{"formula": "tetragonal PtIrYSi2", "sg": "P4/nmm, tetragonal", "xc": "r2SCAN", "unscreened plasma energy of the conduction electrons [eV]": 4.16, "unscreened plasma energy (minimum over polarisation directions) [eV]": 2.43, "lowest plasmon energy [eV]": 19.13, "opaque-surface solar absorptance α_sol [%]": 48, "visible transmittance T_vis at a film thickness of 10 nm [%]": 30, "hyperbolic spectral bandwidth Δ(ħω) [eV]": 0.00}
{"formula": "monoclinic ZrTh2Sr3P6", "sg": "C2/m, monoclinic", "xc": "r²SCAN+rVV10", "me*[010] [m_0]": 0.24, "electron effective mass along a direction 11° from [101] [m_0]": 0.25, "electron effective mass along a direction 10° from [10−1] [m_0]": 0.31}
{"formula": "Ba5Ca", "sg": "C2/m", "xc": "r2SCAN", "net spin moment [μB/atom]": 0.02}
{"formula": "rhombohedral B3N3Cl6", "sg": "R3, rhombohedral", "xc": "r²SCAN+SOC", "spin-splitting energy ΔE (VB) [meV]": 0.00, "spin-orbit-induced spin splitting in the conduction band [meV]": 0.00}
{"formula": "monoclinic Al4Ga3Nb2", "sg": "C2/m, monoclinic", "xc": "r2SCAN", "ratio of absorption cross-section to particle volume for a small sphere suspended in water at wavelengths of 400 to 700 nm [μm²/μm³]": 7.0, "ratio of absorption cross-section to particle volume for a small sphere suspended in water at wavelengths of 700 to 1350 nm [μm²/μm³]": 2.8}
{"formula": "rhombohedral Zn2PtBa", "sg": "R3m, rhombohedral", "xc": "r2SCAN", "average volume of barium atoms by Bader partitioning [Å^3]": 30.3, "average volume of platinum atoms by Bader partitioning [Å^3]": 28.7, "average volume of zinc atoms by Bader partitioning [Å^3]": 18.9}
{"formula": "cubic NiMgAg2F6", "sg": "Fm-3m, cubic", "xc": "r²SCAN+U", "energy above the hull (EAH) [meV atom⁻¹]": 24, "density [g cm⁻³]": 5.64}
{"formula": "orthorhombic RuNd3O7", "sg": "Amm2, orthorhombic", "xc": "r2SCAN", "formation energy per atom [eV/atom]": -2.92}
{"formula": "tetragonal Mg3ScLa4", "sg": "P4/mmm, tetragonal", "xc": "r2SCAN", "average volume of lanthanum atoms by Bader partitioning [Å^3]": 32.8, "average volume of scandium atoms by Bader partitioning [Å^3]": 32.8, "average volume of magnesium atoms by Bader partitioning [Å^3]": 29.3}
{"formula": "Li3Np3TiS8", "sg": "R-3m", "xc": "r2SCAN", "theoretical width of the forbidden gap in the insulating spin sub-band [eV]": 2.27}
{"formula": "orthorhombic In4CuIrSr2", "sg": "Amm2, orthorhombic", "xc": "r2SCAN", "formation energy per atom [eV/atom]": -0.46}
{"formula": "monoclinic ordered In0.5Ga0.5F2", "sg": "C2/c, monoclinic", "xc": "r²SCAN+SOC", "r2SCAN band gap with spin-orbit coupling [eV]": 2.31}
{"formula": "orthorhombic ZnPtCa", "sg": "Pnma, orthorhombic", "xc": "r2SCAN", "second-order elastic constant C44 [GPa]": 46.9, "second-order elastic constant C55 [GPa]": 30.7, "second-order elastic constant C66 [GPa]": 29.3}
{"formula": "tetragonal FeCdI4", "sg": "I-4, tetragonal", "xc": "r²SCAN+U+rVV10", "size of the spin moment per iron atom with spin-orbit interaction included [μB]": 3.59}
{"formula": "tetragonal Ru2CrScC", "sg": "P4/mmm, tetragonal", "xc": "r2SCAN", "theoretical energy band gap [eV]": 0.00}
{"formula": "orthorhombic ReYNa2N4", "sg": "I212121, orthorhombic", "xc": "r2SCAN", "principal EFG component Vzz at the Y site [×10²¹ V/m²]": -8.68, "Y quadrupolar asymmetry parameter ηQ": 0.19, "principal EFG component Vzz at the Re site [×10²¹ V/m²]": -36.2, "Re quadrupolar asymmetry parameter ηQ": 0.08, "Re NQCC (absolute value) [MHz]": 1697, "highest Re NQR frequency [MHz]": 508}